Simulation summary

crystal, space group, case, method, theoretical electronic band gap [eV], experiment
MgCdSSe, Pmm2, -, HSE06@PBE, 2.40, -
baddeleyite-type TaNO, -, -, WC, 1.88, band gap = 2.5 eV (approximate value)
Si2CGe, #156, -3.6% uniaxial strain along [0001], DFT-LDA, 0.00, -
LiCuCl2, R-3m, -, HSE, 3.96, -